DFT results

Crystal & Symmetry & System & Functional & Remark & Electron effective mass m* [m_e] \\
\hline
Cs$_3$Ag$_3$As$_2$ & R$\bar{3}$m, No. 166 & - & mTASK & - & 0.43 \\
Sc$_4$Sb$_3$AsO$_{12}$ & R3m, No. 160 & - & r²SCAN & - & 0.70 \\
Ga$_2$S$_3$ & Cmc2$_1$, No. 36 & freestanding sheet, 1 monolayer & r2SCAN+D3(BJ) & doubtful & 0.64 \\
BaCrO$_4$ & I4$_1$/amd, No. 141 & - & GGA-PBEsol & - & 1.29 \\
CsAgS$_3$ & C2/c, No. 15 & - & r2SCAN+D3(BJ) & - & 0.47 \\
SnGeS2Se2 & P222 & - & r2SCAN+D3(BJ) & - & 0.58 \\
BeHg3S4 & P-43m & - & r²SCAN & - & 0.11 \\
FrRbCu$_2$Te$_2$ & Cm, No. 8 & - & r²SCAN & - & 0.23 \\
Rb$_2$TeBrCl$_3$I$_2$ & Cm, No. 8 & - & GGA-PBEsol & doubtful & 0.53 \\
Ca$_2$ZnNAs & P2$_1$/m, No. 11 & - & r²SCAN & - & 0.72 \\
Mg$_2$AgAlS$_4$ & I$\bar{4}$2m, No. 121 & - & r²SCAN & - & 0.26 \\
SrLaAgSTe2 & Cmcm & - & r²SCAN & - & 0.61 \\
ScAsO$_4$ & Cmcm, No. 63 & - & revTPSS & - & 0.77 \\
BiGaO$_3$ & Pnma, No. 62 & - & GGA-PBEsol & doubtful & 0.63 \\
ordered Cd$_{0.5}$Mg$_{0.375}$Zn$_{0.125}$S$_{0.25}$Te$_{0.75}$ & Cm, No. 8 & - & r²SCAN & - & 0.16 \\
AgAl$_3$P$_2$Te$_2$ & P$\bar{4}$m2, No. 115 & - & GGA-PBEsol & - & 0.40 \\
TlHF$_2$ & C2/m, No. 12 & - & HSE & - & 0.57 \\
Rb3TcO4 & I-42m & - & r²SCAN & - & 1.65 \\
Mg$_6$SSe$_5$ & C2/m, No. 12 & - & SCAN & doubtful & 0.31 \\
Ir$_4$P$_3$N$_5$ & P1, No. 1 & - & r²SCAN & doubtful & 1.55 \\
BrCl & Cmcm, No. 63 & - & vdW-DF & doubtful & 3.25 \\
Mg2MnCl6 & C2/m & - & rVV10 & doubtful & 2.22 \\
KGaSe$_2$ & C2/c, No. 15 & - & GGA-PBEsol & - & 0.24 \\
Zr$_4$TiSn$_3$O$_{16}$ & Pmm2, No. 25 & - & GGA-PBEsol & - & 0.59 \\
AgAu$_3$Al$_4$S$_2$Te$_6$ & P1, No. 1 & - & GGA-PBEsol & - & 0.30 \\
CaMgHg$_2$Zn$_3$S$_7$ & Cm, No. 8 & - & GGA-PBEsol & - & 0.18 \\
CoRhAs$_2$P$_2$ & Pc, No. 7 & - & r²SCAN & doubtful & 0.61 \\
ZnGeO$_3$ ilmenite & - & - & HSE & - & 0.27 \\
Na$_2$BaSiSe$_4$ & I$\bar{4}$2m, No. 121 & - & AM05 & - & 0.23 \\
SbNSe & P21/c & - & HSE06+D3(BJ) & doubtful & 0.61 \\
ordered Li$_2$Te$_{0.25}$S$_{0.75}$ & Pm$\bar{3}$m, No. 221 & - & GGA-PBEsol & - & 0.39 \\
HgSe & Pnma, No. 62 & freestanding sheet, 3 layers thick & HISS & - & 0.18 \\